DFT results

Within MACE-MPA-0 (machine-learned potential), In_{Tl} in PdTl2F6 [#225] (1 in 8) is found to have a substitution energy of 0.19 eV.

Within SCAN+rVV10, Br substituting for Ru in FeSi-type RuSi [P213] (1 in 16) (remark: doubtful: it includes the strain energy of another functional's geometry) is found to have a substitution energy of 6.25 eV.

C substituting for N (site 2 of 4) in Ga2Al5N7 [Imm2] (2.86% C) was studied in HSE06 hybrid DFT, where its calculated widest gap near the Fermi level equals 2.373 eV, its calculated gap between filled and empty levels equals 1.668 eV, its net spin moment of the cell equals 1 μB and its largest spin moment on one atom equals 0.451 μB.

V_{Au}^0 (next to 12 Au) in NiAu7 [#225] (32-atom cell) was studied in HSE06 hybrid DFT (remark: doubtful: the average over energy may be far from the value at the Fermi level itself, and can even change the other way), where its density of states within about 0.4 eV of the Fermi level equals 0.315 states/eV per atom.

Lu8CNO6 [Fm-3m] was studied in r2SCAN meta-GGA, where its density of states within about 0.4 eV of the Fermi level equals 0.255 states/eV per atom and its energy of mixing from Lu4NO3 and Lu4CO3 in the Pm-3m structure equals -4.286 meV/atom.

The (110) surface of HfZrAuAg [P4mm] (7.3 Å film) was studied in SCAN+rVV10, where its density of states within about 0.2 eV of the Fermi level equals 0.774 states/eV per atom.

Within mBEEF, a (110)-oriented surface of Y2CuGa [#225] (9.9 Å film) (remark: doubtful) is found to have a density of states within about 0.2 eV of the Fermi level of 0.686 states/eV per atom.

Ga substituting for Hg (site 2 of 2) in MgCdHgS3 [P3m1] (1 in 6) was studied in DFT (PBEsol) (remark: doubtful: the moment doesn't fit the electron count, so bands are partly filled on this k-mesh), where its net spin moment of the cell equals 0.555 μB and its largest spin moment on one atom equals 0.049 μB.

Co_{V} in Ca3V2O8 [#12] (1 in 8) was studied in DFT (PBEsol) (remark: doubtful), where its calculated widest gap near the Fermi level equals 0.614 eV. Measurements on undoped Ca3V2O8 (R3c) find an optical gap of 3.5 eV (fundamental absorption boundary, optical absorption).

Within HSE12s, Hf_{Pb} in PbO2 [#62] (1 in 8) (remark: doubtful: the average over energy may be far from the value at the Fermi level itself, and can even change the other way) is found to have a density of states within about 0.4 eV of the Fermi level of 0.011 states/eV per atom.

Within r2SCAN meta-GGA, Cd_{Zn}^0 (site 2 of 2) in MgCdZn6O8 [#156] (32-atom cell, from the pure elements) is found to have a defect formation energy of 1.26 eV.

Within r2SCAN meta-GGA, Cr_{Ti}^0 in Ti2CrCN2 [#71] (30-atom cell) is found to have a mean outward shift of the defect site's first shell of neighbours of -0.013 Å and a largest shift of a host atom of 0.039 Å.